Simulation summary

## AlN (aluminium nitride), Mg-on-Al substitution paired with a vacancy on the N sublattice (MgAl–VN), charge +1, spin 1/2, about Cs symmetry, nucleus: Al with 4 N at 1.84 to 1.90 Å, 3.16 Å from the atom with the most spin
DD-PBE0 on HSE06 geometries results
quadrupole coupling constant CQ(²⁷Al): -4.39 MHz
Voronoi spin population of the atom: 0.004 electrons